Simulation summary

When a shorted FeCAP made of (001)-oriented Pca21 Hf$_{0.5}$Zr$_{0.5}$O$_{2}$ and Mo(110) electrodes (8 cation planes thick, ordered alloy, bcc Mo strained to fit the film, abrupt single-domain model, polarization counted from cubic fluorite, with Ta in place of all the outermost cations and 1/2 O added for each outermost cation at its top interface, polarized away from the top interface) is calculated with TASK on r²SCAN+rVV10 geometries (remark: the same calculation in HSE06 missed its lab check), the electron Schottky barrier height with polarization pointing away from the interface is 2.39 eV, the conduction-band offset from the electrode Fermi level (P toward the interface) is 1.79 eV, the depth of the valence-band maximum below the electrode Fermi level (P away from the interface) is 2.97 eV and the p-type Schottky barrier with polarisation pointing towards the interface is 3.57 eV.
When a (001)-oriented polar orthorhombic Hf$_{0.5}$Zr$_{0.5}$O$_{2}$ film (space group Pca2_1) between two short-circuited TiN(110) electrodes (NaCl-type TiN strained onto a cation-ordered film of 8 cation planes, sharp-interface monodomain model, polarization relative to the cubic CaF₂-type structure) is calculated with LDA on r²SCAN+rVV10 geometries (remark: the same calculation in HSE06 missed its lab check), the electron Schottky barrier height with polarization pointing away from the interface is 1.64 eV, the conduction-band offset from the electrode Fermi level (P toward the interface) is 0.58 eV, the depth of the valence-band maximum below the electrode Fermi level (P away from the interface) is 2.31 eV and the p-type Schottky barrier with polarisation pointing towards the interface is 3.37 eV.